Calculated properties

Formula  Space group  Case  Theory  Remark  Result
MgCd$_{2}$SSe$_{2}$  Imm2, #44  -  MACE-MPA-0 (machine-learned potential)  -  lowest optical phonon at the zone centre (negative if imaginary) 40.11 cm⁻¹
cubic CuZrF6  Fm-3m  -  PBEsol+DMFT  -  largest lasting moment of a d shell in the paramagnet 0.959 μB; largest instantaneous moment of a d shell 0.982 μB
FrLiHgS$_{2}$  I-4m2, #119  -  DFT-r2SCAN  -  volume 26.8 Å³/atom
Cu$_{8}$Sn$_{3}$  C2/m, #12  -  DFT-PBEsol  -  bulk modulus 121 GPa
CsEuTe$_{2}$  P6$_{3}$/mmc, #194  -  DFT-r2SCAN  -  calculated band gap 0.00 eV
NiAg$_{2}$CuAl$_{4}$  P3m1, #156  -  PET-OMat-S (machine-learned potential)  -  volume 15.3 Å³/atom
SnO  Pca2$_{1}$, #29  +3% uniaxial strain along [100]  DFT (LDA)  -  hole mass (harmonic mean over directions) 0.936 m_e; energy relative to the unstrained cell 1.993 meV/atom; uniaxial stress, positive in tension 1.508 GPa
V2WMoS8  Imm2  -  OFR2  doubtful: it includes the strain energy of another functional's geometry  formation energy -1.01 eV/atom
Pt6Cu8SnPb  P-1  -0.5% biaxial strain in the (001) plane  DFT-PBEsol  -  calculated band gap 0.00 eV
AuRhSe$_{2}$  P6$_{3}$/mmc, #194  +2.25% shear strain between [0001] and [11-20]  mBEEF  -  energy relative to the unstrained cell 0.587 meV/atom; shear stress 0.384 GPa
Cd$_{2}$Hg$_{2}$STe$_{3}$  P3m1, #156  +1% biaxial strain in the (0001) plane  rev-vdW-DF2  -  calculated band gap 0.00 eV
NbRh$_{2}$Cu$_{3}$Al$_{2}$  P3m1, #156  -  SevenNet-0 (machine-learned potential)  -  bulk modulus 174 GPa